## cubic Ag4TeO4S (space group P213, cubic), As_O defect (site 2 of 2), substitution level 1/16
PBEsol results
calculated energy of the lowest unoccupied state relative to the highest occupied state: 0.000 eV

## TiRu2Ge, (110) film, about 8 Å thick, with Si for the outermost Ge
r2SCAN results
calculated band gap: 0.00 eV

## (110)-oriented triclinic Gd3CuO6 surface (space group P-1, triclinic), 11.8 Å thick layer
r2SCAN results
largest atomic spin magnetic moment: 6.908 μ_B

## (11-20)-oriented rhombohedral Cs5CuSb2 surface (space group R-3m, rhombohedral), 9.5 Å thick layer
MVS results
conduction band minimum below the vacuum level: 1.26 eV